Simulation summary

| crystal | space group | theory | result |
|---|---|---|---|
| AlGa2NiRu2Ti2Hf | Amm2 | PBEsol | N(E) within ~0.4 eV of EF 0.614 states/eV per atom; mixing energy relative to Ti3Ru2NiGa2Al and Hf3Ru2NiGa2Al in the Amm2 structure 13.27 meV/atom |
| Ga2Fe3Ge4 | Cmcm | HSE06 | N(E) within ~0.4 eV of EF 0.255 states/eV per atom; degree of spin polarisation around EF 22.74 %; maximum local spin moment 2.502 μ_B |
| Sc5BiSb3Te | Cm | r2SCAN | N(E) within ~0.4 eV of EF 0.315 states/eV per atom; mixing energy relative to Sc5Bi4Te and Sc5Sb4Te in the I4/m structure 0.696 meV/atom |
| Al3PdZr3Ge2 | P31m | r2SCAN | N(E) within ~0.4 eV of EF 0.605 states/eV per atom |